First-principles data

When AsHfPZr (P-6m2) is calculated with OFR2, the density of states N(E) averaged over approximately E<sub>F</sub> ± 0.2 eV is 0.272 states/eV per atom. We ran vdW-DF3-opt1 on Bi<sub>2</sub>CsRbSr<sub>2</sub> (P4mm) and found that its average electron effective mass is 0.16 m₀. When BaMgSe<sub>2</sub> (R3m) is calculated with HSE06, the calculated band gap is 2.74 eV. When MoS<sub>12</sub>W<sub>3</sub> (P4) is calculated with r2SCAN+rVV10 (remark: doubtful: it includes the strain energy of another functional's geometry), the ΔE<sub>f</sub> is -0.45 eV per atom. We ran HSE06 on Ca<sub>4</sub>HgO<sub>5</sub> (I4/m) and found that its ΔE<sub>f</sub> is -2.44 eV per atom. We ran r2SCAN on CoPt3 (C2/m) (+1.2% biaxial strain in the (001) plane) (remark: without LO-TO splitting) and found that its highest Γ-point phonon frequency is 203 cm-1. We ran LDA on Al<sub>2</sub>CS (P-4m2) and found that its reciprocal of the direction-averaged inverse hole effective mass is 0.457 m₀. When monoclinic aluminum niobate (C2/m) (-1.5% [010] uniaxial strain) is calculated with r2SCAN, the lowest zone-center optical phonon frequency (negative if imaginary) is 130.7 cm-1, the mean high-frequency relative permittivity is 3.894 and the long-wavelength refractive index n<sub>∞</sub> averaged over polarisation directions is 1.973.